{"formula": "trigonal ordered Ge0.125Si0.875", "sg": "No. 156", "case": "neutral Si(i) defect, 32-atom supercell, Si-rich conditions", "xc": "PET-OMAD-S (machine-learned potential)", "formation energy [eV]": 2.67}
{"formula": "rhombohedral NbLi3Te3S", "sg": "No. 160", "xc": "HSE06@PBE", "theoretical band gap [eV]": 2.41}